Calculated properties

r²SCAN+U gives trigonal YCoTeO₆ [No. 163] an energy separation between the two highest valence bands of 0.00 eV.
r²SCAN+rVV10 gives C4H10N2S [P21/c] an energy separation between the two highest valence bands of 0.00 eV.
DFT-r2SCAN predicts that rhombohedral CsPaN₂ [No. 166] has an energy separation between the two highest valence bands of 0.08 eV.
r²SCAN+rVV10 predicts that monoclinic Ba₄WN₄Cl₂ [No. 11] has an energy separation between the two highest valence bands of 0.00 eV.
r²SCAN+rVV10 gives monoclinic Rb₂Bi₂S₃F₂ [No. 12] an energy separation between the two highest valence bands of 0.46 eV.
DFT-r2SCAN gives Sc2S3 [R-3c] an energy separation between the two highest valence bands of 0.00 eV.
r²SCAN+rVV10 predicts that LaScTe3 [Pnma] has an energy separation between the two highest valence bands of 0.07 eV.
DFT-r2SCAN gives NaTi2(AsO4)3 [R-3c] an energy separation between the two highest valence bands of 0.05 eV.
r²SCAN+rVV10 gives orthorhombic TlSnPS₄ [No. 33] an energy separation between the two highest valence bands of 0.01 eV.
r²SCAN+rVV10 gives monoclinic RbK₃Au₂Bi₂ [No. 6] an energy separation between the two highest valence bands of 0.40 eV.
r²SCAN+rVV10 predicts that tetragonal Tl₂HgSnSe₄ [No. 121] has an energy separation between the two highest valence bands of 0.95 eV.
r²SCAN+rVV10 predicts that rhombohedral Na₃Tl₃PbCl₈ [No. 166] has an energy separation between the two highest valence bands of 0.04 eV.
DFT-r2SCAN gives monoclinic ZnTiNb₂O₈ [No. 3] an energy separation between the two highest valence bands of 0.14 eV.
DFT-r2SCAN gives monoclinic RbGa(SeO₄)₂ [No. 12] an energy separation between the two highest valence bands of 0.09 eV.
r²SCAN+rVV10 gives tetragonal CuAlAt₄ [No. 82] an energy separation between the two highest valence bands of 0.00 eV.
r²SCAN+rVV10 predicts that monoclinic CaGeSe₂ [No. 11] has an energy separation between the two highest valence bands of 0.31 eV.